DFT results

DFT-PBEsol gives rhombohedral zirconium titanium nitride ZrTi4N5 (space group R-3m, No. 166) a lattice parameter a of 3.024 Å and a lattice parameter c of 37.08 Å.